Calculated properties

Q: What does DD-PBE0 on HSE06 geometries give for a Mn-for-La substitution (MnLa) in A-type lanthanum sesquioxide (charge 0, spin 2, about C1 symmetry, nucleus: Mn with 4 O at 1.89 to 1.93 Å, part of the defect and with the most spin) (remark: not checked against measurements)?
A: The manganese-55 quadrupolar coupling constant is 72.4 MHz.